Calculated properties

Calculations on an As_Te center in tetragonal Rb5NaO2Te (P4/mmm) (site fraction 1/4) with r²SCAN yield a substitutional energy of 2.8 eV.